Computed values

formula  symmetry  case  theory  density of states within about 0.4 eV of the Fermi level [states/eV per atom]
hexagonal N<sub>2</sub>ScTa  P6<sub>3</sub>/mmc, No. 194  carbon at the nitrogen position, 1-in-16 replacement  GGA-PBEsol  0.147
monoclinic dititanium carbide  C2/m, No. 12  phosphorus at the carbon position, 1-in-12 replacement  GGA-PBE  0.670